DFT results

| Compound | System | Method | Remark | Result |
|---|---|---|---|---|
| clean TiN(100) | reaction Mo(CO)6 → Mo(CO)5* + CO* at a full inhibitor layer of methanesulfonic acid (bound by MeSO3H → CH3SO3* + ½ H2; 5.6 per nm²), 1.78 nm² cell | r²SCAN+rVV10 | not checked against measurements; from a constrained structure, not a true saddle; its electronic state is in doubt | E<sub>TS</sub> relative to the separated reactants 6.51 eV; energy barrier with respect to the adsorbed state 6.87 eV; inhibitor-induced shift in transition-state energy (inhibited minus uninhibited surface, each at its best site) 7.59 eV |
| clean W(110) | reaction C7H18NO2Si* → C3H8N* + C4H10O2Si* at a full inhibitor layer of (3-aminopropyl)triethoxysilane (bound by APTES → SiC7H18NO2* + C2H5O*; 1.3 per nm²), 1.48 nm² cell | transition-state theory on optB88-vdW//r²SCAN+rVV10 | r2SCAN+rVV10 missed its lab check on layers' densities and losses; with estimated vibrations | Arrhenius E<sub>a</sub> of the forward reaction at 250 °C 0.78 eV; log10[k₊ (s⁻¹)] for the forward reaction at 250 °C 5.7; log10 of the forward rate per site in s⁻¹ at 250 °C, ignoring the reverse reaction 5.7 |
| Si0.5Ge0.5(100), with OH on each dimer's Si and H on its Ge, on alternate sides of the row | reaction O-H* + MoO2Cl2 → O-MoO2Cl* + HCl at a full inhibitor layer of (dimethylamino)trimethylsilane (bound by SiMe3(NMe2) + H* → SiC3H9* + C2H7N; 3.3 per nm²), less one molecule per cell,, 1.22 nm² cell | r²SCAN+rVV10 | not checked against measurements; one random arrangement of the alloy | E<sub>TS</sub> relative to the separated reactants -0.12 eV; energy barrier with respect to the adsorbed state 0.72 eV; inhibitor-induced shift in transition-state energy (inhibited minus uninhibited surface, each at its best site) 0.13 eV; adsorbed-product state energy with respect to the isolated reactants -0.32 eV; reaction energy between isolated reactants and isolated products -0.15 eV |
| clean TiC(100) | reaction RuCp2 → Ru(C5H5)* + C5H5* (RuCp2 = bis(cyclopentadienyl)ruthenium), 1.21 nm² cell, gas at 10 Pa | transition-state theory on rev-vdW-DF2//r²SCAN+rVV10 | this method missed its lab check on sticking probabilities; a lower path may exist; a structure isn't fully relaxed; the path was followed in a higher electronic state; with estimated vibrations | lg(r<sub>net</sub> / s⁻¹) per site, competing pathways excluded, T = 150 °C -17.7; lg(r<sub>net</sub> / s⁻¹) per site, competing pathways excluded, T = 250 °C -14.3; lg(r<sub>net</sub> / s⁻¹) per site, competing pathways excluded, T = 350 °C -12.0; lg(r<sub>net</sub> / s⁻¹) per site, competing pathways excluded, T = 450 °C -10.3 |
| clean Ru(0001) | reaction MoO2(acac)2 → C10H13MoO6* + H* (by C-H scission; MoO2(acac)2 = bis(acetylacetonato)dioxomolybdenum), 1.57 nm² cell | RPBE//r²SCAN+rVV10 | r2SCAN+rVV10 missed its lab check on barriers; a bond of the adsorbed molecule is much longer than in the gas; a structure isn't fully relaxed | energy barrier with respect to the adsorbed state 0.18 eV |
| Si(100)-(2×1), with one Cl on each dimer atom | reaction SnCl4 → SnCl3* + Cl* (opening one of the surface's Si-Si bonds), 1.18 nm² cell | r²SCAN+rVV10 | not checked against measurements | adsorbed-product state energy with respect to the isolated reactants 1.15 eV |
| amorphous HfO<sub>2</sub> with 6.7×10¹⁴ OH/cm² | reaction Hf(NMe2)4 → HfC8H24N4(H)* (in which the surface's O-H bond parts, with what it took from the surface in brackets; Hf(NMe2)4 = tetrakis(dimethylamido)hafnium) at a full inhibitor layer of isopropanol (bound by iPrOH + OH* → C3H7O* + H2O; 5.0 per nm²), 1.19 nm² cell, gas at 10 Pa | transition-state theory on rev-vdW-DF2//r²SCAN+rVV10 | not checked against measurements; a product has no bond to the surface, and might desorb; one patch of a glass that a learned potential made; with estimated vibrations | log10 of the back-reaction rate constant in s⁻¹ at 250 °C 7.4 |
| methylated amorphous SiO2 (a model of SiOCH), with 2.8 Si-CH3 and 1.4 OH per nm², carrying the product of O-H* + Ru(EtCp)(NC4H4) → O-Ru(EtCp)* + pyrrole | H2 adsorbed, 1.45 nm² cell | HSE06-D3(BJ)//r²SCAN+rVV10 | not checked against measurements; one patch of a glass that a learned potential made; the reference surface relaxed to a lower form; the slab may have a lower form | energy change on adsorption of the intact molecule (negative if bound) -0.60 eV |
| amorphous InGaZnO4 with 6.9 OH per nm² | reaction O-H* + Hf(NEtMe)4 → O-Hf(NEtMe)3* + HNEtMe (Hf(NEtMe)4 = tetrakis(ethylmethylamido)hafnium), 2.33 nm² cell | r²SCAN+rVV10 | one patch of a glass that a learned potential made; other bonds change too; the slab has a lower form | q<sub>Bader</sub> of the reacting O atom at the transition state -1.29 e; q<sub>Bader</sub> of the reacting H atom at the transition state 0.55 e; q<sub>Bader</sub> of the reacting Hf atom at the transition state 2.50 e; q<sub>Bader</sub> of the reacting N atom at the transition state -1.26 e |
| amorphous Al<sub>2</sub>O<sub>3</sub> with 7.2 OH per nm² after the reaction O-H* + CoCp2 → O-Co(C<sub>5</sub>H<sub>5</sub>)* + CpH | reaction Co(C5H5)* + H2 → CoH* + CpH, 1.11 nm² cell | ωB97M-V//r²SCAN+rVV10 | not checked against measurements; its electronic state is in doubt; one patch of a glass that a learned potential made; the precursor's own reaction is doubtful; the reference surface isn't in its lowest form; the reference surface relaxed to a lower form; the slab has a lower form; the surface rearranged as it relaxed | adsorbed-product state energy with respect to the isolated reactants 1.06 eV; reaction energy between isolated reactants and isolated products 0.88 eV; gaseous product desorption energy -0.18 eV |
| clean Cu(111) | reaction SiH3(NSi2H6) → SiH2(NSi2H6)* + H* at a full inhibitor layer of butanethiol (bound by BuSH → C4H9S* + ½ H2; 6.1 per nm²), 1.48 nm² cell, gas at 10 Pa | transition-state theory on optB88-vdW//r²SCAN+rVV10 | not checked against measurements; a surface atom is drawn up, over an unknown barrier; from a constrained structure, not a true saddle; with estimated vibrations | Arrhenius activation energy at 250 °C, relative to the adsorbed state 2.78 eV; log10(k/s⁻¹) from the adsorbed state at 250 °C -16.8; log10 γ (γ = reaction probability per collision) at 250 °C -29.3 |
| amorphous WO3 with 4.1 OH per nm² (a model of tungsten's native oxide), carrying the product of O-H* + RuCp2 → O-Ru(C5H5)* + CpH | H2 adsorbed, 1.46 nm² cell | transition-state theory on r²SCAN+rVV10 | not checked against measurements; one patch of a glass that a learned potential made; the precursor's own reaction is doubtful | log10 of the attempt frequency for molecular desorption in s⁻¹ at 250 °C 12.1; log10 of the rate constant for non-dissociative desorption in s⁻¹ at 150 °C 12.2; log10 of the rate constant for non-dissociative desorption in s⁻¹ at 250 °C 12.2; log10 of the rate constant for non-dissociative desorption in s⁻¹ at 350 °C 12.2; log10 of the rate constant for non-dissociative desorption in s⁻¹ at 450 °C 12.2 |
| clean Mo(110) | reaction MoO2Cl2 → MoO2Cl* + Cl* at a full inhibitor layer of tris(dimethylamino)(methyl)silane (bound by SiMe(NMe2)3 → SiC5H15N2* + C2H6N*; 1.3 per nm²), less one molecule per cell,, 1.54 nm² cell, gas at 10 Pa | transition-state theory on r²SCAN+rVV10 | not checked against measurements; an upper limit; with estimated vibrations | log10 γ (γ = reaction probability per collision) at 400 °C 0.0 |
| hydroxylated rutile SnO<sub>2</sub>(110) (4.7 terminal and 4.7 bridging OH per nm²) | MoCl5 adsorbed on a full inhibitor layer of (dimethylamino)trimethylsilane (bound by SiMe3(NMe2) + H* → SiC3H9* + C2H7N; 2.3 per nm²), less one molecule per cell,, 1.29 nm² cell, gas at 10 Pa | transition-state theory on r²SCAN+rVV10 | not checked against measurements; sensitive to the slab's thickness; with estimated vibrations | log10 of the equilibrium fractional coverage of the molecular (non-dissociated) precursor state at 400 °C, ignoring its reactions -2.8 |
| native cobalt oxide, modelled as wurtzite CoO(0001) with 5.7 bridging OH/nm² | reaction Ru(tmm)(CO)3 → C7H5O3Ru* + H* (by C-H scission, and then H2O leaves to the gas; Ru(tmm)(CO)3 = tricarbonyl(trimethylenemethane)ruthenium) at a full inhibitor layer of aniline (bound by aniline + OH* → C6H6N* + H2O; 3.6 per nm²), less one molecule per cell,, 1.40 nm² cell, gas at 10 Pa | transition-state theory on rev-vdW-DF2//r²SCAN+rVV10 | not checked against measurements; other bonds change too; this method nearly closes the oxide's gap; with estimated vibrations | E<sub>a</sub> for desorption of the gaseous product (Arrhenius, 250 °C) 0.46 eV; decadic logarithm of the rate constant for release of the gaseous product from the surface in s⁻¹ at 250 °C 12.3 |
| β-Si<sub>3</sub>N<sub>4</sub>(0001) (surface coverage per nm²: 6.0 Cl, 6.0 NH) | reaction Cl* + MoF6 → F* + MoF5Cl, 1.50 nm² cell | optB88-vdW//r²SCAN+rVV10 | r2SCAN+rVV10 missed its lab check on barriers | energy barrier with respect to the adsorbed state 1.73 eV; E<sub>TS</sub> relative to the separated reactants 1.43 eV |